First-principles data

Formula	Symmetry	System	Theory	Remark	Result
Ba2VO4	P2_1/c, #14	-	r2SCAN+D3(BJ)-ATM	-	largest spin moment on one atom 0.725 μB
PrMn2Ge2	I4/mmm, #139	-	GGA-PBEsol	doubtful	density of states within about 0.2 eV of the Fermi level 1.572 states/eV per atom; spin polarisation near the Fermi level 59.94 %
Ta4IrPdNi2Si8	Cm, #8	-	r2SCAN meta-GGA	-	density 9.772 g/cm³; mean distance to the nearest neighbour 2.438 Å; lattice constant a 11.88 Å; lattice constant b 5.879 Å; lattice constant c 8.897 Å; β of the conventional cell 131.8 °
3R β-CuCNS	R3m	Sn substituting for S, 1 in 8	r2SCAN meta-GGA	-	lattice constant a 3.822 Å; lattice constant c 16.57 Å; mean distance from the doped site to its nearest neighbour 2.168 Å; change in volume per atom 3.031 %